DFT results

## 4H-silicon carbide in No. 186, Na substitutional on C (Na_{C}), 4H polytype, hexagonal (h) C site, charge +3, Na relaxed off the site, like an interstitial beside a vacancy
r2SCAN results
on-site spring constant k_min of sodium in the most compliant direction: 4.7 eV/Å²
Na self-force constant in the principal direction of intermediate stiffness: 11.9 eV/Å²
maximum principal value of the onsite force-constant tensor Φii of the sodium atom: 15.2 eV/Å²